DFT results

compound, case, theory, remark, result
fluorine-passivated α-Al2O3(0001) with 15.3 fluorine atoms per nm², "reaction Al* + 3 F* + CH3OH(g) → Al vacancy + AlF2(OCH3)(g) + HF(g) at a top Al atom (originally bonded to 3 O and 3 F), in-plane supercell area: 1.37 nm2", r²SCAN+rVV10, this method missed its lab check on which materials etch, overall reaction energy per atom removed 5.34 eV
4H-SiC, "interstitial H atom complexed with N at the C position, 4H polytype, charge +1, spin 1/2, on the quasi-cubic site of C, about Cs symmetry, nucleus: Si with 4 C at 1.87 to 1.89 Å, 2.46 Å from the atom with the most spin", r²SCAN on HSE06 geometries, this charge is never the stable one; the isotropic part lacks core polarization, isotropic HFCC of ²⁹Si -23.3 MHz; silicon-29 dipolar hyperfine coupling constant (A∥ − A_iso)/2 -1.92 MHz
"O3 adsorbed on fluorinated monoclinic HfO2(-111), with 18.3 F per nm²", "coverage 0.76 per nm², intact", r²SCAN+rVV10, "the surface is metastable, as it has a lower form", "shortest O-Hf bond length between adsorbate and surface 2.60 Å; largest O-O bond length change, adsorbed minus free molecule 0.018 Å"
the reaction MoCl2* + H* → MoCl* + HCl* on Si-terminated Mo5Si3(110), -, harmonic transition-state theory on rev-vdW-DF2, "this method missed its lab check on barriers; only an estimate, as no saddle converged", "log10 k_fwd (s⁻¹ per site, unit coverages) at 200 °C -7.8; log10 k_fwd (s⁻¹ per site, unit coverages) at 300 °C -3.6; log10 k_fwd (s⁻¹ per site, unit coverages) at 400 °C -0.7; lg(k_rev/s⁻¹) at 300 °C, site-normalised, unit coverages 12.6"
bare InAs(110) facet, "reaction HfCl4 → HfCl3* + Cl* (dissociative adsorption), 1.57 nm² simulation cell", transition-state theory on ωB97M-V//r²SCAN+rVV10, r2SCAN+rVV10 missed its lab check on barriers, "log10 of the surface reaction rate constant in s⁻¹, starting from the adsorbed state, at 100 °C 5.4; log10 of the surface reaction rate constant in s⁻¹, starting from the adsorbed state, at 200 °C 7.0; log10 of the surface reaction rate constant in s⁻¹, starting from the adsorbed state, at 300 °C 8.0; log10 of the surface reaction rate constant in s⁻¹, starting from the adsorbed state, at 400 °C 8.7"
thermal atomic layer deposition of rhodium from [Rh(C2H4)2(acac)] and O3 on the Rh(111) surface, "doses: 10 Pa for 2 s then 100 Pa for 10 s, with 5 s purges, acac: acetylacetonate", a mean-field microkinetic model on r²SCAN+rVV10//rev-vdW-DF2 (worse than guessing on published processes), "this model missed its lab check; depends on steps whose barriers are unknown; the model has no sink for the precursor's carbon, so any that stays limits growth; no sign that the precursor is stable; the slab's lower magnetic state isn't used", T_max of the ALD window (temperature scan from 50 to 400 °C) 400 °C
pristine (110) facet of Ta, "ordered monolayer of the thiol C6H6S (R-SH → RS* + ½ H2, R = phenyl)", rev-vdW-DF2, "not checked against measurements; a small difference, which magnifies errors", ΔE_rxn per additional molecule for a coverage change from 4.35 to 5.21 nm⁻² (exothermic if negative) -2.0 eV
N2O adsorbed on the bare (111) facet of Ir, "coverage 0.98 per nm², reacted: split into N2 (on Ir) and O (on Ir), 1 N-O bond opened", r²SCAN+rVV10, this method missed its lab check; other products may be lower, reactive adsorption energy relative to the gas-phase molecule (negative = exothermic) -3.09 eV
a vacancy of Ga in free-standing monolayer GaSe, -, rev-vdW-DF2, -, preferred charge state when the Fermi level lies at the middle of the band gap -1 e
reduced-density amorphous InGaZnO4 (ρ = 4.75 g cm⁻³), "O atom (bonded to 2 Ga and 1 Zn at 1.83 to 2.00 Å), undefected host, quenched structure no. 3", r²SCAN, such values missed their lab check; a learned potential made the glass, nuclear quadrupole coupling constant C_Q of ¹⁷O 5.82 MHz; η (EFG) 0.22
monoclinic ZrO2, "N at the O position complexed with Cl at the O position, charge +3, at a 3-fold site of O, C1 symmetry, atom: the defect's N, with 1 O and 2 Zr as neighbours", r²SCAN, -, largest principal self-force constant with all other atoms frozen 31.8 eV/Å²; self-force constant along the middle principal axis with the rest of the lattice frozen 15.8 eV/Å²; self-force constant along the softest principal axis with the rest of the lattice frozen 5.74 eV/Å²
"initially bare wurtzite ZnO(10-10), after adsorbing 4.5 HF per nm²", "removal of one surface atom as H2O(g), 1.34 nm² cell", rev-vdW-DF2//r²SCAN+rVV10, "not checked against measurements; a rebuilt layer, which a real surface needn't reach; an upper bound", "removal energy at the easiest site found, with any ligands taken from the surface 1.50 eV"
first saddle point on the pathway for aqueous-phase Si–N cleavage by HF in a Si(NH2)3–NHSi(OH)3 cluster representing silicon nitride, "3 further explicit waters, etchant at 1 mol/L, associative path; at this point: Si-F forms", B3LYP-D4/C-PCM, -, length of the Si–N bond to the leaving group 1.718 Å; imaginary-mode frequency νi (magnitude) 132 cm-1; Si···F distance for the bond being formed 2.495 Å; angle of the bond being formed to the leaving-group bond 84 °
gas-phase reaction Al(CH3)2Cl + H2O2 → Al(CH3)2(OOH) + HCl, -, r²SCAN-D4//ωB97X-D3(BJ), -, heat of reaction ΔH at 298 K 13.8 kJ mol⁻¹
Se-substitutional Ga in freestanding ML 2H-WSe2, -, HSE, not checked against measurements, formation energy of the neutral defect relative to solid Ga and solid Se 3.54 eV
gas-phase conversion of AlH(CH3)2 to AlH(SiCl3)(CH3) via silylation by SiHCl3 with release of CH4, -, PBE0-D3(BJ)//ωB97X-D3(BJ), not checked against measurements, "enthalpy of activation at 298 K (singlet pathway, from separated reactants) 93.4 kJ mol⁻¹"
ferroelectric o-phase (Pca21) Hf0.5Zr0.5O2 (001) layer between two grounded Ti-terminated TiN (111) contacts, "8 cation planes thick, ordered alloy, rock-salt TiN strained to fit the film, abrupt single-domain model, polarization counted from cubic fluorite, with 1/6 O added for each outermost cation at its top interface, polarized toward the top interface, at the interface that the polarization points away from", r²SCAN+rVV10, not checked against measurements, "number of contacts from film O to electrode Ti, normalized by interface area 22.7 per nm²; minimum d(O–Ti) across the interface (film O, electrode Ti) 2.07 Å; average length of interfacial contacts between O atoms of the film and Ti atoms of the electrode 2.16 Å; number of contacts from film Zr to electrode Ti, normalized by interface area 12.6 per nm²; minimum d(Zr–Ti) across the interface (film Zr, electrode Ti) 2.90 Å; average length of interfacial contacts between Zr atoms of the film and Ti atoms of the electrode 3.41 Å"
"a Si dangling bond (backed by one Ge, one O and one Si) with added CH3 near the interface of HfO2/SiO2 on Si0.75Ge0.25(001) strained to Si", "0.6 Å into the Si0.75Ge0.25 from interface 1, the upper (001) face of Si0.75Ge0.25 against SiO2", r²SCAN, "one site in one model; the site was built around H, so may be tight; a lower structure may be missing; not checked against measurements", "dissociation energy into the defect plus a free CH3 radical (positive if bound), charge 0 conserved 2.72 eV; binding energy (positive if bound) relative to a free CH3 radical (Fermi level at the VBM of Si0.75Ge0.25) 2.72 eV; binding energy (positive if bound) relative to a free CH3 radical (Fermi level at mid-gap of Si0.75Ge0.25) 2.72 eV; binding energy (positive if bound) relative to a free CH3 radical (Fermi level at the CBM of Si0.75Ge0.25) 2.72 eV"
fragmentation of an isolated FeCl(CO) molecule into FeCl⁻ and CO upon electron attachment, -, r²SCAN-D4//ωB97X-D3(BJ), not checked against measurements, thermochemical threshold at 0 K 0.46 eV
"Sn(NMe2)4 adsorbed on Ru(0001), with a quarter layer of O in hcp hollows (2×2)", "adsorbed without dissociation, 0.99/nm²", r²SCAN+rVV10, "not checked against measurements; at best metastable, as a reacted form is lower in r2SCAN+rVV10; a bond of the surface opens", Ead (negative values indicate attraction to the surface) -3.18 eV
the aqueous cleavage of the Si-N bond of SiH(OH)2-NHSiH3 (a cluster model of silicon nitride) by HF2⁻, "3 further explicit waters, etchant at 1 mol/L, associative path", r²SCAN-D4/SMD//B3LYP-D4, this method missed its lab check; ωB97M-V's Si-N barriers are far below those from measured etch rates, "effective activation Gibbs energy at 25 °C (maximum rise above the lowest preceding minimum, reactants included) 39.7 kJ mol⁻¹; log10 of the per-bond transition state theory rate in s⁻¹ at 25 °C in 1 M etchant 5.8"
single gas-phase pair of neutral Sb and Ta atoms, "lowest state found, referenced to the free atoms", scalar-relativistic LDA, "not checked against measurements; lacks spin-orbit coupling, which matters here", two-body interaction energy at 1.1 Å separation 182.1 eV; two-body interaction energy at 1.2 Å separation 119.0 eV; two-body interaction energy at 1.3 Å separation 77.67 eV; two-body interaction energy at 1.4 Å separation 50.39 eV; two-body interaction energy at 1.5 Å separation 32.53 eV; two-body interaction energy at 1.6 Å separation 20.63 eV
"Si0.5Ge0.5(100)-(2×1) surface, each dimer atom capped by one F", "etch step (*Ge)(*GeF)(*Si)SiF → the surface without it + SiF2(g) (SiF2 leaving, with its neighbour's F), Si site with initial d(Si–F) = 1.59 Å, d(Si–Si) = 2.36 Å, d(Si–Ge) = 2.39, 2.47 Å, 1.22 nm² supercell", rev-vdW-DF2//r²SCAN+rVV10, not checked against measurements; one random arrangement of the alloy, "reaction energy with products at infinite separation, best site found 2.36 eV"
gaseous AlFCl2, name: dichlorofluoroaluminium, B2GP-PLYP-D3(BJ)//ωB97X-D3(BJ), -, first vertical ionization energy 12.20 eV; first adiabatic ionization energy 11.64 eV